Q: What does DFT-PBE give for a sheet of Ge2S3Se (remark: doubtful)?
A: The electron affinity is 5.89 eV.

Task: estimate the DFT-PBE result for a sheet of ordered Hf₀.₅Zr₀.₅S₂ (uniaxial strain εxx = +2.4%, x ∥ shortest lattice vector).
Answer: electron affinity 5.29 eV

Q: What does HSE06@PBE give for a sheet of ordered TlCl₀.₅I₀.₅ (biaxial in-plane strain ε = +6%) (remark: doubtful)?
A: The electron affinity is 2.73 eV.

Q: What does HSE06@PBE give for a sheet of SnPtS₄ (biaxial in-plane strain ε = +1%)?
A: The electron affinity is 4.67 eV.

Task: estimate the hybrid DFT (HSE06) result for a sheet of InSe (-1% biaxial strain in its plane).
Answer: electron affinity 4.13 eV

Task: estimate the DFT-PBE result for a sheet of hafnium disulfide.
Answer: electron affinity 5.09 eV

Task: estimate the DFT-PBE result for a sheet of molybdenum disulfide (biaxial in-plane strain ε = +1.2%).
Answer: electron affinity 4.51 eV

Task: estimate the DFT (r2SCAN) result for a sheet of SnGeS2 (remark: doubtful).
Answer: electron affinity 3.59 eV

Q: What does revPBE+D3(BJ) give for a sheet of CaH₂O₂?
A: The electron affinity is 1.13 eV.

Task: estimate the HSE06@PBE result for a sheet of GeBiSbTe₄ (uniaxial strain εxx = +1.5%, x ∥ shortest lattice vector) (remark: doubtful).
Answer: electron affinity 4.05 eV

Q: What does rVV10 give for a sheet of CaSn₃O₄ (lattice parameters set to PbSn₃O₄ values) (remark: doubtful)?
A: The electron affinity is 3.80 eV.

Task: estimate the DFT-PBEsol result for a sheet of gold(I) bromide.
Answer: electron affinity 5.58 eV

Q: What does DFT-PBEsol give for a sheet of CdSeMoO₆?
A: The electron affinity is 5.11 eV.

Q: What does DFT-PBEsol give for a sheet of WMoSe3S (remark: doubtful)?
A: The electron affinity is 3.97 eV.

Task: estimate the DFT-PBE result for a sheet of MoSeTe.
Answer: electron affinity 3.86 eV

Q: What does HSE03 give for a sheet of CoIrCl₆?
A: The electron affinity is 5.08 eV.

Task: estimate the DFT-PBE result for a sheet of InGa₅Te₅Se (remark: doubtful).
Answer: electron affinity 3.99 eV

Q: What does PW91 give for a sheet of GaTe?
A: The electron affinity is 3.83 eV.

Q: What does DFT (LDA) give for a sheet of Ga₄N₃Cl₃ (uniaxially strained by +2% along a shortest lattice vector, transverse dimensions unchanged) (remark: doubtful)?
A: The electron affinity is 4.68 eV.

Task: estimate the HSE06@PBE result for a sheet of ordered SnS₀.₅Se₀.₅ (+3.2% in-plane uniaxial strain perpendicular to the shortest lattice vector).
Answer: electron affinity 3.25 eV

Task: estimate the DFT-PBEsol result for a sheet of Mg₂H₂O₃ (biaxial in-plane strain ε = +1.5%).
Answer: electron affinity 1.04 eV

Task: estimate the DFT-PBEsol result for a sheet of Sn₃Se₄S₂.
Answer: electron affinity 5.21 eV

Task: estimate the DFT-PBEsol result for a sheet of ordered Ge₀.₅Sn₀.₅Se₂ (lattice parameters set to ZrSnSe₄ values).
Answer: electron affinity 5.73 eV

Task: estimate the DFT (r2SCAN) result for a sheet of ordered TiS₁.₅Se₀.₅ (lattice parameters set to Hf₂S₃Se values) (remark: doubtful: the cells may differ in a second way, such as a distortion that only some of them made, so their differences needn't come from the stated change).
Answer: electron affinity 5.61 eV